{"formula": "Y2Rb2SeS3", "sg": "#156", "xc": "r2SCAN+rVV10", "electron density of states mass [m_e]": 1.4, "effective density of conduction states at 300 K [per cm³]": 4e+19, "distance to the next conduction band [eV]": 0.23, "hole mass [m_e]": 0.98, "hole density of states mass [m_e]": 2.3, "effective density of valence states at 300 K [per cm³]": 8.9e+19}
{"formula": "Mn2Rb3Br8", "sg": "#166", "xc": "r2SCAN+U+rVV10", "energy of formation [eV/atom]": -1.5}
{"formula": "VLaO4", "sg": "#88", "xc": "r2SCAN", "quadrupole coupling size (V) [MHz]": 4.45, "highest NQR line (V) [MHz]": 0.955, "field gradient Vzz (O) [×10²¹ V/m²]": 2.67, "field gradient's asymmetry (O)": 0.48, "quadrupole coupling size (O) [MHz]": 1.65, "highest NQR line (O) [MHz]": 0.476}
{"formula": "CuRh3Fe2", "sg": "#123", "xc": "r2SCAN", "interband ε2 (0.5 eV)": 14, "interband ε2 (0.75 eV)": 26, "interband ε2 (1 eV)": 23, "interband ε2 (1.25 eV)": 27, "interband ε2 (1.5 eV)": 39, "interband ε2 (2 eV)": 32}